{"formula": "La2AlInO6", "sg": "R-3", "xc": "SevenNet-0 (machine-learned potential)", "Hill shear modulus [GPa]": 50.03, "E_Hill [GPa]": 134.9, "single-crystal elastic constant C11 [GPa]": 240.9, "single-crystal elastic constant C12 [GPa]": 126.7, "single-crystal elastic constant C13 [GPa]": 88.60, "single-crystal elastic constant C33 [GPa]": 246.6}